[DFT-r2SCAN] HfPdSi (P21/m), neutral Si vacancy (next to 6 Hf and 3 Pd), 36-atom cell, from the pure elements: defect formation enthalpy ΔHf = 3.61 eV
[DFT-r2SCAN] In4Ga2AlP7 (#8), neutral indium self-interstitial (In_{i}), 42-atom host supercell, chemical potentials taken from the elemental phases (remark: doubtful): defect formation enthalpy ΔHf = 4.42 eV
[DFT-r2SCAN] Na5HCl4 (#139), neutral sodium vacancy (V_{Na}) (next to 2 Cl and 4 H), 30-atom host supercell, chemical potentials taken from the elemental phases: defect formation enthalpy ΔHf = 3.20 eV
[vdW-DF-cx] LaRhAl11 (#2), neutral aluminum vacancy (V_{Al}) (next to 9 Al, 2 La and 1 Rh), 26-atom host supercell, chemical potentials taken from the elemental phases (remark: doubtful: it includes the strain energy of another functional's geometry): defect formation enthalpy ΔHf = 0.67 eV
[DFT-r2SCAN] Ga2Al4N5P (#156), neutral phosphorus-on-aluminum antisite (P_{Al}) (site 4 of 4), 36-atom host supercell, chemical potentials taken from the elemental phases: defect formation enthalpy ΔHf = 5.92 eV
[DFT-PBEsol] Hf3VCN3 (#38), neutral vanadium-on-hafnium antisite (next to 1 C and 5 N), 32-atom host supercell, chemical potentials taken from the elemental phases: defect formation enthalpy ΔHf = 1.62 eV
[r²SCAN+D3(BJ)] WTiMo2S8 (Imm2), neutral Ti-on-Mo antisite, 24-atom cell, from the pure elements: defect formation enthalpy ΔHf = -0.36 eV
[vdW-DF2] La2Pd3AuP4 (#115), neutral gold-on-palladium antisite (Au_{Pd}) (4-fold site), 40-atom host supercell, chemical potentials taken from the elemental phases (remark: doubtful: it includes the strain energy of another functional's geometry): defect formation enthalpy ΔHf = 1.26 eV
[r²SCAN+SOC] In3Ga3N4As2 (Cm), neutral In vacancy (next to 1 N), 36-atom cell, from the pure elements (remark: doubtful: it includes the strain energy of another functional's geometry): defect formation enthalpy ΔHf = 0.33 eV
[r²SCAN+D4] AgCu8In3 (#156), neutral copper vacancy (V_{Cu}) (site 4 of 4), 36-atom host supercell, chemical potentials taken from the elemental phases (remark: doubtful: it includes the strain energy of another functional's geometry): defect formation enthalpy ΔHf = 0.94 eV
[DFT-PBEsol] SnGe10Si (#8), neutral germanium vacancy (V_{Ge}) (site 4 of 10), 36-atom host supercell, chemical potentials taken from the elemental phases (remark: doubtful): defect formation enthalpy ΔHf = 2.14 eV
[r²SCAN+SOC] Si3GeSn2 (#156), neutral silicon vacancy (V_{Si}) (site 6 of 6), 36-atom host supercell, chemical potentials taken from the elemental phases (remark: doubtful: it includes the strain energy of another functional's geometry): defect formation enthalpy ΔHf = 1.54 eV
[PET-OMat-S+D3(BJ) (machine-learned potential)] YbBO3 (#167), neutral boron vacancy (V_{B}), 40-atom host supercell, chemical potentials taken from the elemental phases: defect formation enthalpy ΔHf = 10.42 eV
[DFT-PBEsol] Ga8N7P (#8), neutral gallium vacancy (V_{Ga}) (site 4 of 6), 32-atom host supercell, chemical potentials taken from the elemental phases: defect formation enthalpy ΔHf = 2.89 eV
[DFT-r2SCAN] BaCoF6 (#166), neutral barium vacancy (V_{Ba}), 32-atom host supercell, chemical potentials taken from the elemental phases: defect formation enthalpy ΔHf = 14.30 eV
[DFT-HSE06] Hg2ZnSTe2 (#8), neutral sulfur vacancy (V_{S}) (next to 1 Hg and 3 Zn), 36-atom host supercell, chemical potentials taken from the elemental phases (remark: doubtful: it includes the strain energy of another functional's geometry): defect formation enthalpy ΔHf = 1.61 eV
[r²SCAN+rVV10] AsP3 (R3), neutral As-on-P antisite, 36-atom cell, As-rich: defect formation enthalpy ΔHf = 0.13 eV
[DFT-PBEsol] CsSnF3 (#62), neutral fluorine vacancy (V_{F}) (site 2 of 3), 40-atom host supercell, chemical potentials taken from the elemental phases: defect formation enthalpy ΔHf = 4.93 eV
[rVV10] W2TiMoTe8 (#187), neutral titanium-on-tungsten antisite (Ti_{W}), 36-atom host supercell, chemical potentials taken from the elemental phases: defect formation enthalpy ΔHf = -1.26 eV
[DFT-PBEsol] KNiRhCl6 (P312), neutral Rh interstitial, 27-atom cell, from the pure elements: defect formation enthalpy ΔHf = 2.45 eV
[HSE06+D3(BJ)] HfZr2TaSe8 (C2/m), neutral Se vacancy (site 2 of 4), 24-atom cell, from the pure elements (remark: doubtful: it includes the strain energy of another functional's geometry): defect formation enthalpy ΔHf = 4.21 eV
[WC] MgIn2Po4 (#82), neutral polonium-on-magnesium antisite (Po_{Mg}), 35-atom host supercell, chemical potentials taken from the elemental phases (remark: doubtful: it includes the strain energy of another functional's geometry): defect formation enthalpy ΔHf = 2.63 eV
[DFT (LDA)] Ta2NbRu (#225), neutral niobium vacancy (V_{Nb}), 32-atom host supercell, chemical potentials taken from the elemental phases (remark: doubtful: it includes the strain energy of another functional's geometry): defect formation enthalpy ΔHf = 2.40 eV
[MACE-MPA-0 (machine-learned potential)] Y2Ni4SnGe3 (P-4m2), neutral Ge-on-Ni antisite (site 2 of 3), 30-atom cell, from the pure elements: defect formation enthalpy ΔHf = 1.01 eV